Computed values

| formula | system | method | remark | QTAIM charge of the attacked W center [e] | Bader charge of the leaving oxygen [e] | net Bader charge on the reacting molecule's N [e] | net Bader charge on the transferring H [e] |
|---|---|---|---|---|---|---|---|
| amorphous WO3 | reaction W-O + NH3 → W-NH2 + H-O of one molecule with one W-O bond, at one 1.7 Å bond picked as typical, with the attacked W bonded to 5 O, and the leaving O to 1 W, in the product | r2SCAN+rVV10 | a learned potential made the glass; its cells are open ones, with large voids; the attacked bond doesn't fully break | 3.10 | -1.12 | -1.24 | 0.69 |